formula & symmetry & case & method & result \\
\hline
Au6Rb4S2Se3 & P-62c & (10-12)-oriented surface, slab: large & the study of adsorption in HSE06 (starting from r²SCAN+rVV10's structures) & HSE06 adsorption energy of CO -0.09 eV \\
As2Sc5 & C2/c & - & DFT-r2SCAN & ρ 4.15 g/cm³; E_compound − E_competing phases 38 meV per atom; E_coh per atom 4.61 eV per atom; density of states at the Fermi level 0.80 per eV per atom \\